| Compound | Case | Functional | Remark | Result |
|---|---|---|---|---|
| clean Ti-terminated TiN(111) surface with an adsorbed Sb_5 cluster | lowest-energy flat-lying configuration | DFT-PBEsol | includes a change of the slab's own moment; the slab's magnetism may be an artefact | smallest Sb-Sb separation within the cluster 3.11 Å; shortest distance to a surface Ti atom 2.68 Å; Σq_Bader over the cluster atoms -3.27 e; total Hirshfeld spin moment of the cluster 0.0 μB; adhesion energy relative to the free cluster frozen in its supported geometry (positive = bound) 19.28 eV |
| 6-atom Sb cluster on the bare α-Al2O3(0001) surface | lowest-energy flat-lying configuration | r²SCAN+rVV10 | the flat form isn't level | smallest Sb-Sb separation within the cluster 2.81 Å; shortest distance to a surface O atom 2.17 Å; Σq_Bader over the cluster atoms 0.04 e; total Hirshfeld spin moment of the cluster 0.0 μB; adhesion energy relative to the free cluster frozen in its supported geometry (positive = bound) 4.09 eV |
| Sb cluster with 5 atoms on Ta(110) | lowest in energy among the heaped or upright isomers | r²SCAN+rVV10 | - | smallest Sb-Sb separation within the cluster 2.70 Å; shortest distance to a surface Ta atom 2.69 Å; Σq_Bader over the cluster atoms -1.67 e; total Hirshfeld spin moment of the cluster 0.0 μB; adhesion energy relative to the free cluster frozen in its supported geometry (positive = bound) 10.20 eV |